HISS + transition-state theory with a kT/h prefactor run on regular arsenic-arsenic bond near the interface of Al₂O₃ with the arsenic-terminated (001) face of GaAs, 1.5 Å into the GaAs from interface 2, the lower As-terminated (001) face of GaAs against Al2O3, total charge 0, reaction: As-As + H2O → As-OH + H-As (remark: one path at one site in one model; the molecule starts bonded to another atom; may include a change elsewhere in the stack; not checked against measurements) finished: log10 of the ZPE-corrected forward rate constant in s⁻¹ at 125 °C = -21.9, log10 of the ZPE-corrected forward rate constant in s⁻¹ at 400 °C = -7.4